In the lab, unstrained Cu2GeSe3 (monoclinic) shows a band gap of 0.78 eV. At the HSE12 level, Cu2GeSe3 (Cm) (on the lattice of Cu2GeS3) shows a computed band gap of 0.0 eV. According to r2SCAN+SOC, TaCo (Pm-3m) (remark: not the ground state) has a mean density of states in a window of roughly ±0.2 eV centred on EF of 0.307 states/eV per atom, a maximum site-projected spin moment of 1.639 μ_B and a magnitude of the largest atomic orbital magnetic moment of 0.093 μ_B. At the SG4 level, Hf4N3 (C2/m, no. 12) (ε_biax = -3% in the (001) plane) shows a cell volume per atom of 12 Å^3/atom. At the r2SCAN level, Co12PdRu3 (P-6m2, no. 187) shows a mean density of states in a window of roughly ±0.4 eV centred on EF of 0.912 states/eV per atom, a spin polarization near the Fermi level of -38.20 % and a maximum site-projected spin moment of 1.950 μ_B.